Crystal & Symmetry & Theory & Remark & Formation energy from the elements [eV atom⁻¹] \\
\hline
C$_{6}$H$_{8}$N$_{2}$O$_{4}$S & #11 & r2SCAN+D3(BJ) & - & -0.52 \\
AgC2N3 & Pnma & PBEsol & - & 0.40 \\
InCu$_{5}$F$_{8}$ & #166 & LDA & - & -1.54 \\
V4Cd5O12 & C2/c & mBEEF & doubtful: it includes the strain energy of another functional's geometry & -1.95 \\
In$_{2}$NiIr$_{2}$Zr$_{3}$Mg & #38 & r2SCAN+rVV10 & - & -0.64 \\
Ir$_{2}$ZrSi$_{3}$ & #139 & SevenNet-l3i5 (machine-learned potential) & - & -0.75 \\
Bi$_{3}$Sn$_{4}$Cs & #123 & HSE06 & doubtful: it includes the strain energy of another functional's geometry & -0.01 \\
CsBrI$_{6}$ & #166 & LDA & - & -0.84 \\
CdGeIn$_{2}$O$_{5}$ & #156 & r2SCAN+rVV10 & - & -1.37 \\
SnBa$_{6}$O$_{8}$ & #225 & N12 & - & -2.34 \\
Heusler FeCo2In & Fm-3m & HSE06 & - & -0.11 \\
AuAgPt$_{3}$ & #1 & r2SCAN & - & -0.01 \\
Zn$_{2}$RuTi$_{3}$ & #123 & r2SCAN & - & -0.43 \\
PdK$_{2}$S$_{2}$ & #36 & PBEsol & - & -0.93 \\
kesterite Cu$_{2}$CdGeSe$_{4}$ & - & r2SCAN & - & -0.41 \\
Ge$_{2}$BiO$_{3}$ & #12 & rev-vdW-DF2 & - & -1.15 \\
Sr2CuN2O8 & C2/m & optPBE-vdW & doubtful: it includes the strain energy of another functional's geometry & -1.25 \\
Sc4Bi3Te & Cmmm & TM & doubtful: it includes the strain energy of another functional's geometry & -0.84 \\
Al$_{3}$Rh$_{5}$ & #65 & HSE06 & - & -0.96 \\
GaBN$_{2}$ & #115 & PBEsol & - & -0.66 \\
Ir$_{3}$Nb & #221 & TM & - & -0.62 \\
Rh$_{3}$Pt$_{3}$Ti$_{2}$ & #166 & PBEsol & - & -0.81 \\
tetragonal UCr$_{4}$C$_{4}$ & I4/m & PBEsol & - & -0.24 \\
ordered TiNi$_{2}$In$_{0.5}$Ga$_{0.5}$ & #123 & r2SCAN & - & -0.31 \\
Al$_{3}$Rh$_{2}$Ru & #123 & RPA@PBEsol & doubtful: it includes the strain energy of another functional's geometry & -0.99 \\
Ni$_{2}$NdMgP$_{2}$ & #164 & r2SCAN & doubtful: it relaxed to a cell whose proportions differ from the given one's by over 8% & -0.96 \\
Ga$_{3}$Rh$_{4}$Zr & #166 & vdW-DF-cx & doubtful: it includes the strain energy of another functional's geometry & -0.76 \\
IrNaCs$_{2}$Cl$_{6}$ & #225 & LDA & doubtful: it includes the strain energy of another functional's geometry & -1.72 \\
Fe$_{3}$Cr$_{5}$ & #65 & LDA & doubtful & 0.03 \\
ZnAlSbO & #129 & mBEEF & doubtful: it includes the strain energy of another functional's geometry & -0.99 \\
InMoTiC & #186 & PBEsol & - & -0.49 \\
Zn$_{3}$IrTi$_{4}$ & #47 & optB88-vdW & doubtful: it includes the strain energy of another functional's geometry & -0.42 \\